Calculated properties

clean (111) surface of copper, tris(tert-butoxy)(hydroxy)silane adsorbed, 1.48 nm² supercell; r2SCAN+rVV10; shortest distance from the molecule's O to the surface's Cu: 2.11 Å; net Bader charge of the adsorbed molecule: -0.05 e